formula & system & functional & remark & result \\
\hline
m-HfO$_2$ & complex formed by W incorporated on the Hf sublattice and Zr incorporated on the Hf sublattice (W$_{\mathrm{Hf}}$–Zr$_{\mathrm{Hf}}$), charge 0, spin 1, about C1 symmetry, nucleus: Hf with 7 O at 2.05 to 2.24 Å, 3.42 Å from the atom with the most spin & HSE06 & hardly checked against measurements for such a metal; the isotropic part lacks core polarization & isotropic ¹⁷⁷Hf hyperfine coupling a 5.21 MHz; axial ¹⁷⁷Hf hyperfine coupling b (A∥ = a + 2b) 0.20 MHz \\
Ge & Ga-vacancy complex (Ga$_{\mathrm{Ge}}$–V$_{\mathrm{Ge}}$), at the measured lattice, charge -2, spin 1/2, about Cs symmetry, nucleus: Ge with 3 Ge at 2.49 to 2.52 Å, with the most spin, mean of 2 alike & HSE06 & probably depends on the cell's size; sensitive to the k-mesh; the isotropic part lacks core polarization & principal ⁷³Ge hyperfine value (smallest in size) -155 MHz; principal ⁷³Ge hyperfine value (middle in size) -156 MHz; principal ⁷³Ge hyperfine value (largest in size) -177 MHz \\